titanium replacing Hf at the (110) twin boundary in monoclinic HfO2, q = 0, 1 solute atom per 1.15 nm²
functional: r2SCAN meta-GGA
remark: not checked against measurements; the cut leaves faces that lie above the crystal's plain ones
Rice-Wang change in the work of separation per solute atom (negative if embrittling) (solute left where the cleavage finds it): -0.33 eV
change in the work of separation per area (solute left where the cleavage finds it): -0.05 J/m²
free-surface segregation energy from a substitutional site in bulk HfO2 (negative if bound) (solute left where the cleavage finds it): -0.69 eV

aqueous oxidation of the Si-H bond of SiF3-H by peracetic acid with HF, 3 additional explicit water molecules, 1 M preassociated etchant, stepwise oxidation
functional: PBE0-D3(BJ)/SMD//B3LYP-D4
remark: this method missed its lab check
Gibbs energy of the product complex relative to the separated reactants (25 °C): -458.3 kJ/mol

trimethylsilylated amorphous SiO2 (2.1 OSi(CH3)3 nm⁻², 2.1 OH nm⁻²), etch step (*O)3Si(OSi(CH3)3) + HF(g) + NH3(g) → (*O)3SiF + NH3(g) + Si(CH3)3(OH)(g) (HF replacing OSi(CH3)3, with NH3 as the proton's relay), surface Si with pre-reaction bonds to O of 1.59, 1.61, 1.65 and 1.65 Å, of which the 1.59 Å one breaks, lateral cell area 1.45 nm²
functional: r²SCAN+rVV10
remark: one patch of a glass that a learned potential made; one site of one small amorphous model
zero-point correction to the co-adsorption energy of both molecules before reaction: 0.16 eV
zero-point correction to the reaction energy (from the separated reactants to the separated products): 0.07 eV

amorphous InGaZnO4 with 6.9 OH per nm², O atom (in C6H15O3Ti; bonded to C and Ti) of the adsorbed product of the step O-Ti(OiPr)3* + H2O → O-Ti(OH)(OiPr)2* + iPrOH (earlier: Ti(OiPr)4 binds at O-H and loses OiPr as iPrOH), coverage 0.86 per nm²
functional: HSE06 ΔSCF on r²SCAN+rVV10 geometries
remark: its lab check passed, but had no case like this; one small patch, and a learned potential made the glass; the surface is metastable, as it has a lower form; the product may have lower forms
core-level O 1s binding energy (from the vacuum level of the adsorbate-free surface, calibrated to one measured line): 535.92 eV
core-level O 1s binding-energy shift (relative to the substrate's own line): 1.39 eV